Calculated properties

low-density amorphous InGaZnO4 (4.75 g/cm³), H atom (neighbours Zn at 1.68 Å (which has 3 O), Ga at 1.95 Å (4 O); nearest O at 2.62 and 2.69 Å) at interstitial H (charge 0; as H on metal; nearest metals Zn at 1.7 Å, Ga at 2.0 Å, Zn at 3.3 Å, Zn at 3.7 Å and In at 3.7 Å) by HSE06 on r²SCAN geometries (remark: a learned potential made the glass; the structure isn't a minimum in HSE06; this form is never the stable one in HSE06) => isotropic ¹H hyperfine coupling 604 MHz, principal ¹H hyperfine value (smallest in size) 602 MHz, principal ¹H hyperfine value (middle in size) 604 MHz, principal ¹H hyperfine value (largest in size) 607 MHz